First-principles data

| Compound | Case | Theory | Ni-Cl distance (bond that the reaction breaks) [Å] | Ni-Cl Mayer bond order (bond that the reaction breaks) | Ni-Si distance (bond that the reaction forms) [Å] | Ni-Si Mayer bond order (bond that the reaction forms) | Si-Cl distance (bond that the reaction forms) [Å] | Si-Cl Mayer bond order (bond that the reaction forms) |
|---|---|---|---|---|---|---|---|---|
| the reactant complex of the gas-phase insertion NiCl2 + SiF2 → Ni(SiClF2)Cl | triplet | ωB97X-D3(BJ) | 2.30 | 0.58 | 2.73 | 0.07 | 2.35 | 0.66 |